Simulation summary

orthorhombic CaZn$_{2}$GaAl (Imm2); HSE; electronic DOS in a window of about ±0.2 eV centered on the Fermi energy: 0.311 states/eV per atom
Zr3In (P63/mmc); AM05; electronic DOS in a window of about ±0.2 eV centered on the Fermi energy: 0.957 states/eV per atom
tetragonal CaMgZn$_{2}$Cd (I$\bar{4}$m2); r²SCAN; electronic DOS in a window of about ±0.2 eV centered on the Fermi energy: 0.485 states/eV per atom
L12 titanium trialuminide (Pm$\bar{3}$m), (001) plane strained biaxially by -0.5%; HSE; electronic DOS in a window of about ±0.2 eV centered on the Fermi energy: 0.489 states/eV per atom; Fermi velocity averaged over the Fermi surface: 5.859 10⁵ m/s; ΔE vs. the undeformed cell: 0.509 meV per atom; average in-plane stress (σ$_{xx}$ + σ$_{yy}$)/2 (tensile > 0): -1.137 GPa
triclinic LuO$_{2}$ (P$\bar{1}$); HSE; electronic DOS in a window of about ±0.2 eV centered on the Fermi energy: 0.167 states/eV per atom
cubic Zr$_{3}$SnO (Pm$\bar{3}$m); PBEsol+U; electronic DOS in a window of about ±0.2 eV centered on the Fermi energy: 1.405 states/eV per atom
orthorhombic Mo$_{3}$Cr (Immm), (001) plane strained biaxially by +2%; DFT-LDA; electronic DOS in a window of about ±0.2 eV centered on the Fermi energy: 0.713 states/eV per atom; Fermi velocity averaged over the Fermi surface: 5.775 10⁵ m/s
orthorhombic W$_{2}$Nb (Cmcm), (100) plane strained biaxially by +2.4%; HISS+SOC; electronic DOS in a window of about ±0.2 eV centered on the Fermi energy: 0.361 states/eV per atom; ΔE vs. the undeformed cell: 27.31 meV per atom; average in-plane stress (σ$_{xx}$ + σ$_{yy}$)/2 (tensile > 0): 11.17 GPa
Zr4W (I4/m), on the lattice of Ti4W; GAM; electronic DOS in a window of about ±0.2 eV centered on the Fermi energy: 1.127 states/eV per atom
tetragonal Ge$_{2}$Sn (I$\bar{4}$m2); SCAN; electronic DOS in a window of about ±0.2 eV centered on the Fermi energy: 0.050 states/eV per atom
rock-salt titanium(IV) carbide, +0.5% uniaxial strain parallel to [110]; GGA-PBEsol; electronic DOS in a window of about ±0.2 eV centered on the Fermi energy: 0.150 states/eV per atom; ΔE vs. the undeformed cell: 0.305 meV per atom; uniaxial tensile stress (negative in compression): 2.119 GPa
tetragonal CrNi$_{2}$Ag (P4/mmm); r²SCAN+rVV10; electronic DOS in a window of about ±0.2 eV centered on the Fermi energy: 0.812 states/eV per atom; Fermi velocity averaged over the Fermi surface: 3.233 10⁵ m/s
ScPtAl (P-62m), on the lattice of ScPtGa; vdW-DF-cx; electronic DOS in a window of about ±0.2 eV centered on the Fermi energy: 0.671 states/eV per atom
trigonal As$_{5}$P$_{3}$ (P3m1), +2% uniaxial strain parallel to [11$\bar{2}$0]; rVV10; electronic DOS in a window of about ±0.2 eV centered on the Fermi energy: 0.150 states/eV per atom; ΔE vs. the undeformed cell: 3.025 meV per atom; uniaxial tensile stress (negative in compression): 1.889 GPa
tetragonal Sr$_{2}$NbO$_{4}$ (I4/mmm), pressure: 10 GPa; GGA-PBEsol; electronic DOS in a window of about ±0.2 eV centered on the Fermi energy: 0.358 states/eV per atom
cubic La$_{2}$ZnSi (Fm$\bar{3}$m), same cell size and shape as La$_{2}$AgSi; WC; electronic DOS in a window of about ±0.2 eV centered on the Fermi energy: 0.727 states/eV per atom; Fermi velocity averaged over the Fermi surface: 3.567 10⁵ m/s
tetragonal Ca$_{4}$CuZn (P4/mmm), same cell size and shape as Ca$_{4}$AuZn; optB88-vdW; electronic DOS in a window of about ±0.2 eV centered on the Fermi energy: 0.970 states/eV per atom
MgZr3 (I4/mmm), -0.75% biaxial strain in the (001) plane; r²SCAN (remark: doubtful: the average over energy may be far from the value at the Fermi level itself, and can even change the other way); electronic DOS in a window of about ±0.2 eV centered on the Fermi energy: 0.773 states/eV per atom
hexagonal SrAuSb (P$\bar{6}$m2); AM05; electronic DOS in a window of about ±0.2 eV centered on the Fermi energy: 0.278 states/eV per atom; Fermi velocity averaged over the Fermi surface: 4.281 10⁵ m/s; G$_{Hill}$: 27.77 GPa; Hill Young's modulus E$_{H}$: 71.22 GPa; elastic tensor component C$_{11}$: 128.2 GPa; elastic tensor component C$_{12}$: 64.72 GPa
CrB-type YGe (Cmcm), +2.4% shear strain between [010] and [100]; WC; electronic DOS in a window of about ±0.2 eV centered on the Fermi energy: 0.515 states/eV per atom; Fermi velocity averaged over the Fermi surface: 4.478 10⁵ m/s
trigonal Ag$_{4}$CuIn (P3m1); WC; electronic DOS in a window of about ±0.2 eV centered on the Fermi energy: 0.263 states/eV per atom
GaAl3N3As (Pm), +0.8% uniaxial strain along [100]; GGA-PBEsol; electronic DOS in a window of about ±0.2 eV centered on the Fermi energy: 0.076 states/eV per atom; ΔE vs. the undeformed cell: 0.588 meV per atom; uniaxial tensile stress (negative in compression): 1.822 GPa
VMnGa (I4mm), -1.5% uniaxial strain along [001]; GGA-PBEsol; electronic DOS in a window of about ±0.2 eV centered on the Fermi energy: 1.053 states/eV per atom; Fermi velocity averaged over the Fermi surface: 2.088 10⁵ m/s; ΔE vs. the undeformed cell: 1.800 meV per atom; uniaxial tensile stress (negative in compression): -3.087 GPa
hexagonal Mo$_{4}$ZnAlC$_{2}$ (P$\bar{6}$m2); SOGGA11; electronic DOS in a window of about ±0.2 eV centered on the Fermi energy: 0.506 states/eV per atom
tetragonal NiAu$_{4}$Ag (P4/mmm), +4.5% shear, axes [100] and [001]; DFT-LDA; electronic DOS in a window of about ±0.2 eV centered on the Fermi energy: 0.421 states/eV per atom; ΔE vs. the undeformed cell: 7.844 meV per atom; shear stress σ$_{s}$: 3.585 GPa
trigonal NbPtS$_{2}$Se$_{2}$ (P$\bar{3}$m1); BEEF-vdW (remark: doubtful: it relaxed to a cell whose proportions differ from the given one's by over 8%); electronic DOS in a window of about ±0.2 eV centered on the Fermi energy: 0.505 states/eV per atom; G$_{Hill}$: 13.25 GPa; Hill Young's modulus E$_{H}$: 33.27 GPa; elastic tensor component C$_{11}$: 104.0 GPa; elastic tensor component C$_{12}$: 28.70 GPa; elastic tensor component C$_{13}$: 5.59 GPa
monoclinic Hg$_{2}$Ge$_{2}$Bi$_{3}$As (C2); PBEsol+D3(BJ); electronic DOS in a window of about ±0.2 eV centered on the Fermi energy: 0.150 states/eV per atom
tetragonal CaCo$_{2}$Si$_{2}$ (I4/mmm), +2% uniaxial strain parallel to [110]; GGA-PBEsol; electronic DOS in a window of about ±0.2 eV centered on the Fermi energy: 0.465 states/eV per atom; ΔE vs. the undeformed cell: 4.261 meV per atom; uniaxial tensile stress (negative in compression): 4.531 GPa
orthorhombic V$_{5}$Pd (Cmmm); r²SCAN+rVV10; electronic DOS in a window of about ±0.2 eV centered on the Fermi energy: 0.848 states/eV per atom
W2VC3 (Cm); optB86b-vdW; electronic DOS in a window of about ±0.2 eV centered on the Fermi energy: 0.566 states/eV per atom
tetragonal Ta$_{4}$Cr (I4/m); HSE; electronic DOS in a window of about ±0.2 eV centered on the Fermi energy: 0.778 states/eV per atom
Au5Sn (R32), +0.75% uniaxial strain along [0001]; HSE; electronic DOS in a window of about ±0.2 eV centered on the Fermi energy: 0.208 states/eV per atom; ΔE vs. the undeformed cell: 0.321 meV per atom; uniaxial tensile stress (negative in compression): 0.820 GPa